DFT results

bare TiN(100), C atom (bonded to H and 2 C; one of 2 alike) of intact adsorbed CoCp(CO)2, coverage 0.86 per nm² by r2SCAN+rVV10 (remark: partly dissociated, with a bond stretched by over 18%) → vertical position with respect to the top non-H surface atom prior to adsorption 2.6 angstrom
bare (10-10) face of AlN, F atom (in C4F3; bonded to C; F-C 1.34 Å; one of 2 alike) of reacted hexafluorobutadiene (split into 3 × F (on Al) and C4F3 (on Al and N)), adsorbate coverage of 1.08 per nm² by r2SCAN+rVV10 (remark: other products may be lower) → vertical position with respect to the top non-H surface atom prior to adsorption 3.0 angstrom
F-terminated Si(100)-(2×1) (one F per dimer atom), Zr atom (in C9H17N2Zr; bonded to 2 N and 5 C, and to 2 F of the surface) of reacted ZrCp(NMe2)3 (split into C9H17FN2Zr (with F from the slab, on F) and C2H6N (on Si)), adsorbate coverage of 0.85 per nm² by r2SCAN+rVV10 (remark: other products may be lower) → vertical position with respect to the top non-H surface atom prior to adsorption 2.2 angstrom
uncovered (110) face of tungsten, F atom (in F4W; bonded to W, and to W of the surface; F-W 1.98 Å, F-surface W 2.27 Å; one of 2 alike) of the adsorbed product of the step WF5* → WF4* + F* (earlier: WF6 dissociates at its bond to F), adsorbate coverage of 0.88 per nm² by r2SCAN+rVV10 (remark: the product may have lower forms) → vertical position with respect to the top non-H surface atom prior to adsorption 2.3 angstrom
clean α-Al$_2$O$_3$(0001) surface, O atom (bonded to C, and to Al of the surface; O-C 1.24 Å, O-surface Al 1.95 Å) of intact adsorbed dicobalt hexacarbonyl tert-butylacetylene, adsorbate coverage of 0.73 per nm² by r2SCAN+rVV10 (remark: a bond of the surface opens) → vertical position with respect to the top non-H surface atom prior to adsorption 1.8 angstrom